| Formula | Symmetry | Case | Functional | Remark | p contribution to the site's PAW-sphere spin magnetisation [electrons] |
|---|---|---|---|---|---|
| o-hafnium dioxide | #29 | complex of Zr on the Hf site and Zr on the Hf site, charge -1, spin 1/2, about C1 symmetry, nucleus: O with 2 Hf at 2.11 to 2.12 Å and 2 Zr at 2.20 to 2.26 Å, 2.2 Å from the atom with the most spin | DFT-HSE06 | the electron may be partly the host's own | 0.019 |